First-principles data

1. PtAl [P213], free-standing 1.22 nm thick (100) film, 10 atomic layers, both faces Al/Pt-terminated and cut 0.92 Å above the next Al/Pt layer, with 4.2 N atoms/nm² adsorbed in an ordered layer on the top face: r²SCAN (remark: the adsorbed layer is unstable against desorbing as molecules) vertical distance of nitrogen above the slab's uppermost atom 0.70 angstrom, shortest N–Al adsorbate–substrate distance 1.80 angstrom, shortest N–Pt adsorbate–substrate distance 2.05 angstrom